[ωB97M-V/SMD//B3LYP-D4 with no outer waters and a literature proton hydration energy] aqueous equilibrium [VO(OH)3] + Cl⁻ + H2O + H⁺ ⇌ [VO2Cl(H2O)3] (remark: not checked against measurements, and ωB97M-V/SMD's mean absolute error on binding constants is 8.1 log units): log10 of the equilibrium constant at 25 °C = -1.9, standard Gibbs energy of reaction at 25 °C = 10.9 kJ/mol
[ωB97M-V/C-PCM//B3LYP-D4 with no outer waters] substitution of NH2OH for H2O in aqueous [TiO(H2O)5]²⁺ to form [Ti(NH2O)(OH)(H2O)4]²⁺, ligand, in any protonation state: hydroxylamine (remark: not checked against measurements, and ωB97M-V/SMD's mean absolute error on binding constants is 8.1 log units): log10 of the equilibrium constant at 25 °C = 10.1
[r2SCAN-D4/SMD//B3LYP-D4 with 12 explicit outer waters] [WO2(C3H3O4)(OH)(H2O)](aq) + C3H4O4(aq) = [WO2(C3H3O4)2(H2O)](aq) + H2O, ligand, in any protonation state: malonate (remark: not checked against measurements, and ωB97M-V/SMD's mean absolute error on binding constants is 1.8 log units; a species often fell apart among outer waters): log10 of the equilibrium constant at 25 °C = -1.2
[LC-ωPBE-D3(BJ)/SMD//B3LYP-D4 with no outer waters and a literature proton hydration energy] the aqueous equilibrium [MoO2Cl(OH)(H2O)2] + Cl⁻ + H⁺ ⇌ [MoO2Cl2(H2O)2] + H2O (remark: not checked against measurements, and ωB97M-V/SMD's mean absolute error on binding constants is 8.1 log units): log10 of the equilibrium constant at 25 °C = 6.2
[DLPNO-CCSD(T)/CBS//B3LYP-D4 plus ωB97M-V/SMD solvation with no outer waters] the aqueous equilibrium [Zr(OH)4(H2O)2] + C2H4O3 ⇌ [Zr(C2H2O3)(OH)2(H2O)3] + H2O, ligand, in any protonation state: glycolate (remark: not checked against measurements, and ωB97M-V/SMD's mean absolute error on binding constants is 8.1 log units): log10 of the equilibrium constant at 25 °C = 6.4
[DLPNO-CCSD(T)/CBS//B3LYP-D4 plus ωB97M-V/SMD solvation with no outer waters] reaction of [Ti(OH)4(H2O)2] with C2H5NO2 in water to give [Ti(C2H4NO2)(OH)3(H2O)] and 2 H2O, ligand, in any protonation state: glycinate (remark: not checked against measurements, and ωB97M-V/SMD's mean absolute error on binding constants is 8.1 log units): log10 of the equilibrium constant at 25 °C = 9.7
[r2SCAN-D4/SMD//B3LYP-D4 with no outer waters] aqueous equilibrium [NbO(OH)4(H2O)]⁻ + C3H4O4 ⇌ [NbO(C3H2O4)(OH)2(H2O)]⁻ + 2 H2O, ligand, in any protonation state: malonate (remark: not checked against measurements, and ωB97M-V/SMD's mean absolute error on binding constants is 8.1 log units): log10 of the equilibrium constant at 25 °C = 12.9
[ωB97M-V/SMD//B3LYP-D4 with 12 explicit outer waters] [Zr(OH)4(H2O)2](aq) + HNO2(aq) = [Zr(NO2)(OH)3(H2O)2](aq) + H2O, ligand, in any protonation state: nitrite (remark: not checked against measurements, and ωB97M-V/SMD's mean absolute error on binding constants is 1.8 log units): log10 of the equilibrium constant at 25 °C = 4.5, standard Gibbs energy of reaction at 25 °C = -25.9 kJ/mol
[ωB97M-V/SMD//B3LYP-D4 with 12 explicit outer waters plus a DLPNO-CCSD(T) correction found without them] aqueous ligand substitution [ZrCl(OH)3(H2O)2] + H⁺ + Cl⁻ → [ZrCl2(OH)2(H2O)2] + H2O (remark: not checked against measurements, and ωB97M-V/SMD's mean absolute error on binding constants is 1.8 log units): log10 of the equilibrium constant at 25 °C = 2.7
[PBE0-D3(BJ)/SMD//B3LYP-D4 with no outer waters] solution-phase reaction C6H6O + [SiO2(OH)2]²⁻ → H2O + [SiO2(C6H5O)(OH)]²⁻ (solvent: water), ligand, in any protonation state: phenolate (remark: not checked against measurements, and ωB97M-V/SMD's mean absolute error on binding constants is 8.1 log units): log10 of the equilibrium constant at 25 °C = -1.2
[ωB97M-V/C-PCM//B3LYP-D4 with no outer waters] [TeOF2(OH)3]⁻ + HF = [TeOF3(OH)2]⁻ + H2O (aqueous) (remark: not checked against measurements, and ωB97M-V/SMD's mean absolute error on binding constants is 8.1 log units): log10 of the equilibrium constant at 25 °C = 4.2
[ωB97M-V/SMD//B3LYP-D4 with no outer waters] reaction of [Ti(OH)4(H2O)2] with C3H7NO2 in water to give [Ti(C3H6NO2)(OH)3(H2O)] and 2 H2O, ligand, in any protonation state: L-alaninate (remark: not checked against measurements, and ωB97M-V/SMD's mean absolute error on binding constants is 8.1 log units): log10 of the equilibrium constant at 25 °C = 8.7, standard Gibbs energy of reaction at 25 °C = -49.4 kJ/mol
[ωB97M-V/SMD//B3LYP-D4 with 12 explicit outer waters] [MoO2F2(H2O)2](aq) + HF(aq) = [MoOF3(OH)(H2O)](aq) + H2O (remark: not checked against measurements, and ωB97M-V/SMD's mean absolute error on binding constants is 1.8 log units; a species often fell apart among outer waters): log10 of the equilibrium constant at 25 °C = -8.0, standard Gibbs energy of reaction at 25 °C = 45.8 kJ/mol
[ωB97M-V/SMD//B3LYP-D4 with 12 explicit outer waters] reaction of [Ti(OH)4(H2O)2] with C6H8O7 in water to give [Ti(C6H5O7)(OH)(H2O)2] and 3 H2O, ligand, in any protonation state: citrate (remark: not checked against measurements, and ωB97M-V/SMD's mean absolute error on binding constants is 1.8 log units): log10 of the equilibrium constant at 25 °C = 13.2, standard Gibbs energy of reaction at 25 °C = -75.6 kJ/mol
[ωB97M-V/SMD//B3LYP-D4 with no outer waters and a literature proton hydration energy] the aqueous equilibrium [Ti(OH)4(H2O)2] + H2PO2⁻ + H⁺ ⇌ [Ti(H2PO2)(OH)3(H2O)2] + H2O, ligand, in any protonation state: hypophosphite (remark: not checked against measurements, and ωB97M-V/SMD's mean absolute error on binding constants is 8.1 log units): log10 of the equilibrium constant at 25 °C = 10.0, standard Gibbs energy of reaction at 25 °C = -57.3 kJ/mol
[ωB97M-V/C-PCM//B3LYP-D4 with no outer waters and a literature proton hydration energy] aqueous ligand substitution [HfCl(OH)3(H2O)2] + H⁺ + Cl⁻ → [HfCl2(OH)2(H2O)2] + H2O (remark: not checked against measurements, and ωB97M-V/SMD's mean absolute error on binding constants is 8.1 log units): log10 of the equilibrium constant at 25 °C = 3.2
[r2SCAN-D4/SMD//B3LYP-D4 with no outer waters and a literature proton hydration energy] the aqueous equilibrium [Zr(OH)4(H2O)2] + CH3O3S⁻ + H⁺ ⇌ [Zr(CH3O3S)(OH)3(H2O)2] + H2O, ligand, in any protonation state: methanesulfonate (remark: not checked against measurements, and ωB97M-V/SMD's mean absolute error on binding constants is 8.1 log units): log10 of the equilibrium constant at 25 °C = 6.9
[PBE0-D3(BJ)/SMD//B3LYP-D4 with no outer waters] [Zr(OH)4(H2O)2](aq) + H3PO4(aq) = [Zr(HPO4)(OH)2(H2O)3](aq) + H2O, ligand, in any protonation state: phosphate (remark: not checked against measurements, and ωB97M-V/SMD's mean absolute error on binding constants is 8.1 log units): log10 of the equilibrium constant at 25 °C = 10.4
[PBE0-D3(BJ)/SMD//B3LYP-D4 with no outer waters] [WO3(OH)]⁻ + H2O2 = [WO2(O2)(OH)]⁻ + H2O (aqueous), ligand, in any protonation state: peroxide (remark: not checked against measurements, and ωB97M-V/SMD's mean absolute error on binding constants is 8.1 log units): log10 of the equilibrium constant at 25 °C = 4.3
[PBE0-D3(BJ)/SMD//B3LYP-D4 with 12 explicit outer waters] solution-phase reaction HF + [TiO(OH)4]²⁻ → H2O + [TiOF(OH)3]²⁻ (solvent: water) (remark: not checked against measurements, and ωB97M-V/SMD's mean absolute error on binding constants is 1.8 log units): log10 of the equilibrium constant at 25 °C = 8.5
[r2SCAN-D4/SMD//B3LYP-D4 with no outer waters] the aqueous equilibrium [MoOF3(HF)(H2O)] + HF ⇌ [MoF5(H2O)] + H2O (remark: not checked against measurements, and ωB97M-V/SMD's mean absolute error on binding constants is 8.1 log units): log10 of the equilibrium constant at 25 °C = -2.3
[PBE0-D3(BJ)/SMD//B3LYP-D4 with no outer waters] [WOF3(H2O)2](aq) + HF(aq) = [WF4(OH)(H2O)](aq) + H2O (remark: not checked against measurements, and ωB97M-V/SMD's mean absolute error on binding constants is 8.1 log units): log10 of the equilibrium constant at 25 °C = -2.2
[DLPNO-CCSD(T)/CBS//B3LYP-D4 plus ωB97M-V/SMD solvation with no outer waters] [Sn(OH)4(H2O)2](aq) + C2H4O2(aq) = [Sn(C2H3O2)(OH)3(H2O)2](aq) + H2O, ligand, in any protonation state: acetate (remark: not checked against measurements, and ωB97M-V/SMD's mean absolute error on binding constants is 8.1 log units): log10 of the equilibrium constant at 25 °C = 1.8
[PBE0-D3(BJ)/SMD//B3LYP-D4 with 12 explicit outer waters] reaction of [NbO(OH)3(H2O)2] with C3H4O4 in water to give [NbO(C3H2O4)(OH)(H2O)2] and 2 H2O, ligand, in any protonation state: malonate (remark: not checked against measurements, and ωB97M-V/SMD's mean absolute error on binding constants is 1.8 log units): log10 of the equilibrium constant at 25 °C = 6.4